## isolated Ru adatom on strained Ir(111) (in-plane εxx = εyy = −1.5%)
DFT-PBEsol results
remark: not checked against measurements
hopping barrier along the easiest diffusion direction: 0.269 eV

## adsorbed Mn monomer on Ru(0001) with a complete H adlayer occupying the threefold fcc sites
rev-vdW-DF2 results
remark: the same calculation in r2SCAN+rVV10 missed its lab check on barriers
hopping barrier along the easiest diffusion direction: 0.275 eV

## isolated Mo adatom on Co(0001) under 1.5% biaxial tensile strain
r2SCAN+rVV10 results
remark: not checked against measurements; functionals disagree on its spin
hopping barrier along the easiest diffusion direction: 0.259 eV

## single adsorbed Cu atom on Cu(111) surface-alloyed with Zn to 25% of the top layer
DFT-PBEsol results
remark: not checked against measurements; the added element's arrangement is assumed
hopping barrier along the easiest diffusion direction: 0.211 eV

## single Nb adatom on a monolayer of Nb adopting the in-plane lattice of Mo(110)
DFT-PBEsol results
remark: not checked against measurements; the added element's arrangement is assumed
hopping barrier along the easiest diffusion direction: 0.243 eV

## adsorbed F monomer on clean θ-TaN(0001) (Ta-terminated)
RPBE results
remark: the same calculation in r2SCAN+rVV10 missed its lab check on barriers
hopping barrier along the easiest diffusion direction: 0.383 eV

## a single Ru adatom on Ta(110) with Ir in a quarter of its top layer
RPBE results
remark: not checked against measurements; the added element's arrangement is assumed
hopping barrier along the easiest diffusion direction: 0.766 eV
barrier for replacement of a surface-layer atom by the adatom (exchange process): 0.712 eV

## a single W adatom on one layer of pseudomorphic Au on W(110)
r2SCAN+rVV10 results
remark: not checked against measurements; a lower site may have been missed; the adatom is metastable, as it's lower once it enters or rearranges the surface; functionals disagree on its spin; the added element's arrangement is assumed
hopping barrier along the easiest diffusion direction: 0.527 eV
barrier for replacement of a surface-layer atom by the adatom (exchange process): 0.291 eV

## a single Pt adatom on monolayer MoS2
r2SCAN+rVV10 results
remark: this method missed its lab check on barriers
hopping barrier along the easiest diffusion direction: 0.653 eV

## isolated Ir adatom on Cl-terminated Si(100)-(2×1) (one Cl per dimer atom)
r2SCAN+rVV10 results
remark: this method missed its lab check on barriers; the adatom is metastable, as it's lower once it enters or rearranges the surface; it may sink or react before it hops; it lies within the top layers, so is no ordinary adatom; the saddle lies beneath the surface
hopping barrier along the easiest diffusion direction: 1.262 eV

## a single Ni adatom on bare tetragonal W2N(001), of the β-Mo2N type
r2SCAN+rVV10 results
remark: this method missed its lab check on barriers; the adatom is metastable, as it's lower once it enters or rearranges the surface; the slab's magnetism may be an artefact; the surface is metastable, as it has a lower form
hopping barrier along the easiest diffusion direction: 1.131 eV
Ea for hopping along the second-fastest diffusion direction: 1.131 eV

## lone Cl ad-atom directly on TiN(100), with no layer in between
RPBE results
remark: the same calculation in r2SCAN+rVV10 missed its lab check on barriers; the program warned about an electronic state
hopping barrier along the easiest diffusion direction: 0.369 eV

## a single C adatom on bare TiC(100)
r2SCAN+rVV10 results
remark: this method missed its lab check on barriers
hopping barrier along the easiest diffusion direction: 1.333 eV

## single W adatom on Rh(111) covered by one pseudomorphic Ru layer
RPBE results
remark: not checked against measurements; the added element's arrangement is assumed
hopping barrier along the easiest diffusion direction: 0.515 eV

## Au adatom on Pd(111)
r2SCAN+rVV10 results
remark: this method missed its lab check on barriers; the slab's magnetism may be an artefact
hopping barrier along the easiest diffusion direction: 0.132 eV

## Nb adatom on Nb(110)
RPBE results
remark: the same calculation in r2SCAN+rVV10 missed its lab check on barriers; functionals disagree on its spin
hopping barrier along the easiest diffusion direction: 0.268 eV

## isolated Cl adatom on graphene
r2SCAN+rVV10 in VASP results
remark: this method missed its lab check on barriers
hopping barrier along the easiest diffusion direction: 0.012 eV